At the LDA level, Ge$_{\mathrm{Si}}$ (site 1 of 3) in orthorhombic GaPt$_{3}$Sr$_{2}$Si$_{4}$ (#21) (1-in-12 replacement) shows a density of electronic states g(E) within roughly 0.4 eV on either side of the Fermi level of 0.385 states/eV per atom.
At the optB88-vdW level, tetragonal YLaSb (#129) shows a density of electronic states g(E) within roughly 0.4 eV on either side of the Fermi level of 1.062 states/eV per atom.
At the OFR2 level, V$_{\mathrm{La}}^{×}$ (3-fold site) in orthorhombic Ir$_{2}$La$_{5}$Sb (#69) (32-atom supercell) shows a density of electronic states g(E) within roughly 0.4 eV on either side of the Fermi level of 0.938 states/eV per atom.
According to r2SCAN, triclinic Ga$_{2}$Ag$_{3}$Sr (#2) has a density of electronic states g(E) within roughly 0.4 eV on either side of the Fermi level of 0.423 states/eV per atom.
According to AM05, Ti$_{\mathrm{Au}}^{×}$ in cubic AuPtTi$_{6}$ (#200) (32-atom supercell) has a density of electronic states g(E) within roughly 0.4 eV on either side of the Fermi level of 1.327 states/eV per atom.
According to HSE06, vanadium replacing Sn (next to 2 S and 4 Te) in monoclinic Sn$_{3}$TiS$_{4}$Te$_{4}$ (#5) (1-in-6 replacement) has a density of electronic states g(E) within roughly 0.4 eV on either side of the Fermi level of 0.214 states/eV per atom.
According to r2SCAN+rVV10, ScZrRuCo (F-43m) has a density of electronic states g(E) within roughly 0.4 eV on either side of the Fermi level of 0.477 states/eV per atom.
According to r2SCAN, V$_{\mathrm{Cu}}^{×}$ in hexagonal Zn$_{3}$CuAgLa (#187) (36-atom supercell) has a density of electronic states g(E) within roughly 0.4 eV on either side of the Fermi level of 0.487 states/eV per atom.
At the MVS level, Li$_{\mathrm{Cu}}$ (site 1 of 3) in trigonal Cu$_{3}$Co$_{7}$ (#156) (Li doping level: 16.7%) shows a density of electronic states g(E) within roughly 0.4 eV on either side of the Fermi level of 0.728 states/eV per atom, a spin polarization near E$_{F}$ of -64.21 %, a net μ$_{spin}$ per cell of 24.48 μB and a maximum site-projected spin moment of 1.860 μB.
At the vdW-DF2 level, Nb$_{\mathrm{Ni}}$ in CuAu-type PtNi (1-in-16 replacement) shows a density of electronic states g(E) within roughly 0.4 eV on either side of the Fermi level of 1.460 states/eV per atom, a spin polarization near E$_{F}$ of -22.42 %, a net μ$_{spin}$ per cell of 10.34 μB and a maximum site-projected spin moment of 0.529 μB.
At the BEEF-vdW level, Au$_{\mathrm{Zn}}$ (next to 8 Y and 6 Zn) in monoclinic Zn$_{5}$RhY$_{6}$ (#12) (1-in-15 replacement) shows a density of electronic states g(E) within roughly 0.4 eV on either side of the Fermi level of 0.704 states/eV per atom.
According to r2SCAN, Mg$_{\mathrm{Ti}}$ in trigonal NbTiSi (#157) (1-in-9 replacement) has a density of electronic states g(E) within roughly 0.4 eV on either side of the Fermi level of 0.532 states/eV per atom.
At the MS1 level, Ta4GaSe4S4 (F-43m) shows a density of electronic states g(E) within roughly 0.4 eV on either side of the Fermi level of 0.541 states/eV per atom.
At the PBEsol level, orthorhombic InZn$_{11}$Ru$_{2}$ (#51) (intermediate pair) shows a density of electronic states g(E) within roughly 0.4 eV on either side of the Fermi level of 0.375 states/eV per atom and a pairwise interaction energy ΔE$_{int}$ (positive = repulsive) of -0.092 eV.
According to HSE06, V$_{\mathrm{Mo}}^{×}$ (site 3 of 7) in orthorhombic Mo$_{13}$W$_{3}$ (#38) (32-atom supercell) (remark: doubtful) has a density of electronic states g(E) within roughly 0.4 eV on either side of the Fermi level of 0.439 states/eV per atom.
At the r2SCAN+SOC level, a neutral C interstitial in MgLa2Au3Ga4 (P-4m2) (30-atom cell) shows a density of electronic states g(E) within roughly 0.4 eV on either side of the Fermi level of 0.409 states/eV per atom.
According to r2SCAN+D3(BJ)-ATM, monoclinic Al$_{3}$Ti$_{8}$ (#12) has a density of electronic states g(E) within roughly 0.4 eV on either side of the Fermi level of 0.973 states/eV per atom.
At the r2SCAN level, tetragonal TiScSi (#129) shows a density of electronic states g(E) within roughly 0.4 eV on either side of the Fermi level of 0.811 states/eV per atom.
At the PBEsol level, Sc$_{\mathrm{V}}^{×}$ in trigonal V$_{2}$ScBaO$_{8}$ (#164) (36-atom supercell) shows a density of electronic states g(E) within roughly 0.4 eV on either side of the Fermi level of 0.597 states/eV per atom, a spin polarization near E$_{F}$ of -45.38 %, a net μ$_{spin}$ per cell of 4.957 μB and a maximum site-projected spin moment of 1.025 μB.
At the HSE06 level, tetragonal V$_{2}$Ti$_{4}$C$_{3}$N$_{3}$ (#99) shows a density of electronic states g(E) within roughly 0.4 eV on either side of the Fermi level of 0.313 states/eV per atom.
At the HSE06 level, V$_{\mathrm{Mg}}^{×}$ in rhombohedral ZnPdMgSr (#160) (32-atom supercell) shows a density of electronic states g(E) within roughly 0.4 eV on either side of the Fermi level of 0.397 states/eV per atom.
At the PBEsol level, Ge$_{\mathrm{Ir}}$ in Ir (1-in-27 replacement) shows a density of electronic states g(E) within roughly 0.4 eV on either side of the Fermi level of 0.913 states/eV per atom.
At the HSE12s level, V$_{\mathrm{Ba}}^{×}$ in tetragonal InAg$_{2}$BaSe$_{4}$ (#121) (32-atom supercell) (remark: doubtful: the average over energy may be far from the value at the Fermi level itself, and can even change the other way) shows a density of electronic states g(E) within roughly 0.4 eV on either side of the Fermi level of 0.269 states/eV per atom.
At the r2SCAN level, Bi$_{\mathrm{Sc}}$ (next to 1 C, 1 N and 4 O) in tetragonal Sc$_{4}$CNO$_{2}$ (#139) (1-in-16 replacement) shows a density of electronic states g(E) within roughly 0.4 eV on either side of the Fermi level of 0.234 states/eV per atom.
At the HSE12s level, Zn$_{\mathrm{Ge}}$ in tetragonal AgMgBaGe$_{2}$ (#119) (1-in-18 replacement) shows a density of electronic states g(E) within roughly 0.4 eV on either side of the Fermi level of 0.246 states/eV per atom.
According to vdW-DF-C09, Zn$_{\mathrm{Al}}$ in orthorhombic Al$_{3}$Ti$_{4}$ (#65) (1-in-12 replacement) has a density of electronic states g(E) within roughly 0.4 eV on either side of the Fermi level of 0.720 states/eV per atom.
According to r2SCAN, Sc$_{\mathrm{Fe}}$ in cubic perovskite FeSrO$_{3}$ (#221) (1-in-7 replacement) has a density of electronic states g(E) within roughly 0.4 eV on either side of the Fermi level of 0.103 states/eV per atom, a net μ$_{spin}$ per cell of 23 μB and a maximum site-projected spin moment of 3.160 μB.
According to LDA, Pb$_{\mathrm{Ta}}$ in V$_{2}$Ta Laves phase (#227) (1-in-8 replacement) has a density of electronic states g(E) within roughly 0.4 eV on either side of the Fermi level of 1.098 states/eV per atom.
At the r2SCAN level, La substituting for Sr (site 2 of 2) in BaSr2Cu (R3m) (1 in 14) shows a density of electronic states g(E) within roughly 0.4 eV on either side of the Fermi level of 1.043 states/eV per atom.
According to r2SCAN, Li$_{\mathrm{Au}}$ in hexagonal Au$_{3}$Ir$_{2}$Hf$_{3}$ (#189) (1-in-9 replacement) (remark: doubtful) has a density of electronic states g(E) within roughly 0.4 eV on either side of the Fermi level of 0.452 states/eV per atom.
At the SCAN+rVV10 level, hexagonal InZnHf$_{4}$C$_{2}$ (#187) shows a density of electronic states g(E) within roughly 0.4 eV on either side of the Fermi level of 0.455 states/eV per atom.
At the r2SCAN+SOC level, V$_{\mathrm{Sn}}^{×}$ in trigonal Sn$_{3}$Ni$_{2}$IrLa$_{3}$ (#157) (27-atom supercell) shows a density of electronic states g(E) within roughly 0.4 eV on either side of the Fermi level of 0.542 states/eV per atom.